First-principles data

| Crystal | Symmetry | Functional | Result |
|---|---|---|---|
| K2SrZnBi2 | Pmc21 | r²SCAN+rVV10 | Zn–Bi nearest-neighbor distance 2.90 Å; K–Bi nearest-neighbor distance 3.37 Å; Sr–Bi nearest-neighbor distance 3.39 Å |
| C10H18N2O3 | P21 | r²SCAN + spin-orbit coupling | spin splitting ΔEVB 1 meV; SOC-induced conduction-band spin splitting 0.00 meV |